Calculated properties

## freestanding (100)-oriented antipolar Pbca Hf₀.₅Zr₀.₅O₂ thin film with a thickness of 6 cation layers, 10.0 x 5.2 x 5.1 Å reference cell for hkl, interleaved Hf and Zr planes, top and bottom surfaces each with 2 NH₃ adsorbed per 27 Å² cell
PBEsol on r2SCAN+rVV10 geometries results
remark: not checked against measurements
surface energy per unit area (mean of both faces, relative to the crystal and free NH3 at 0 K): 0.3 J/m²
relative energy ΔE taking the bulk m-phase (P21/c) and isolated NH₃ at 0 K as zero: 137.4 meV per cation
energy of the parent bulk crystal relative to the bulk monoclinic (P21/c) phase: 40.9 meV per cation